Simulation summary

La2CuAlS5 (Cmc21) was studied in r²SCAN shifted to the HSE06 gap, where its refractive index in the long-wavelength limit equals 2.63, its electronic dielectric constant equals 6.94, its index of refraction at 589 nm equals 2.92, its optical birefringence (λ → ∞) equals 0.038, its birefringence at a wavelength of 589 nm equals 0.041 and its lowest photon energy with direct absorption coefficient α_dir ≥ 1 μm⁻¹ equals 2.16 eV. Within r²SCAN shifted to the HSE06 gap, nepheline (KNa3Al4Si4O16) is found to have a refractive index in the long-wavelength limit of 1.53, an electronic dielectric constant of 2.34, an index of refraction at 589 nm of 1.54, an optical birefringence (λ → ∞) of 0.002, a birefringence at a wavelength of 589 nm of 0.002 and an Abbe number of 76. Experiment gives it a refractive index of 1.538 (nepheline, at 589 nm, greatest principal value) and a size of the birefringence of 0.004 (nepheline, at 589 nm).